Calculated properties

MgZn5O6 [P-4m2] by r2SCAN meta-GGA (remark: doubtful: it includes the strain energy of another functional's geometry) => mixing energy relative to MgO and ZnO in the Pm-3n structure -2.782 meV per atom